WCr2PtC (#123) / SCAN / net moment: 0.00 μB per atom
Fe9CoPt2 (#12), +4.5% biaxial strain in the (001) plane / WC / net moment: 2.31 μB per atom
H4Pb2CuO4Br2 (#99) / HSE06 hybrid DFT / net moment: 0.08 μB per atom
Ba2MnB2O6 (#12), spins alternating (001) planes / DFT (PBEsol) / net moment: 0.00 μB per atom